At the PBEsol level, AlTaO4(001) surface (space group C2/m) (12.3 Å thick layer) shows a calculated VBM–CBM gap of 3.90 eV.